First-principles data

We ran r²SCAN+rVV10 on the band of the antisymmetric C-H stretch of CH2 bonded to C and N (one mode per cell) at the reacting site after the step Si-H* + Hf(NEtMe)4 → Si-Hf(NEtMe)3* + HNEtMe on Si(100)-(2×1), with one H on each dimer atom (1.2 nm² cell) (remark: the product may have lower forms) and found that its mean bond distance of the stretching bonds is 1.105 Å and its Cartesian force constant of the bonded pair projected onto the bond axis is 26.6 eV/Å².
We ran r²SCAN+rVV10 on the band of the Si-O stretch of OH bonded to Si (mixed with the motion of the slab's own bonds; one mode per cell) at the reacting site before the step O-H* + HfCl4 → O-HfCl3* + HCl on SiO2 (amorphous, dried, strained and exposed Si sites, 1.4 free OH/nm²) (computational cell 1.5 nm² in area) (remark: one small patch, and a learned potential made the glass) and found that its mean bond distance of the stretching bonds is 1.622 Å, its Cartesian force constant of the bonded pair projected onto the bond axis is 28.1 eV/Å² and its portion of the band attributable to the stated motion is 63 %.
We ran r²SCAN+rVV10 on the band of the antisymmetric N-H stretch of hydrogen-bonded NH2 bonded to Hf and Si (one mode per cell) at the reacting site after the step N-H* + Hf(OMe)4 → N-Hf(OMe)3* + MeOH on β-Si3N4(0001) with 6.0 NH2/nm² and 6.0 NH/nm² (computational cell 1.5 nm² in area) (remark: the product may have lower forms) and found that its mean bond distance of the stretching bonds is 1.017 Å, its Cartesian force constant of the bonded pair projected onto the bond axis is 39.5 eV/Å² and its H···N hydrogen-bond length is 2.17 Å.
When the band of the Hf-Cl stretch of Cl bonded to Hf (mixed with the motion of the slab's own bonds; 2 modes per cell) at the reacting site after the step Si-H* + HfCl4 → Si-HfCl3* + HCl on 4H-SiC(0001) with one Si–H bond at every outermost Si atom (computational cell 1.0 nm² in area) is calculated with r²SCAN+rVV10 (remark: the product may have lower forms), the mean bond distance of the stretching bonds is 2.316 Å and the Cartesian force constant of the bonded pair projected onto the bond axis is 14.8 eV/Å².